{"formula": "4H-SiC", "sg": "P63mc", "case": "Zn on C's site, 4H polytype, hexagonal (h) C site, charge +1, 3 unpaired electrons, no free-carrier scattering, 1e20 defects/cm³, averaged over directions", "xc": "HSE06 (partly with r2SCAN force constants) + T-matrix and Boltzmann transport", "remark": "the same calculation in r2SCAN missed its lab check on dopants that give free carriers; the defect's scattering is probably a little low; leaves out scattering by the defect's spin or reorientation; from a small supercell, whose images affect the defect strongly", "lattice contribution to the thermal conductivity at 200 K [W m⁻¹ K⁻¹]": 270, "lattice contribution to the thermal conductivity at 400 K [W m⁻¹ K⁻¹]": 133, "lattice contribution to the thermal conductivity at 600 K [W m⁻¹ K⁻¹]": 93.2}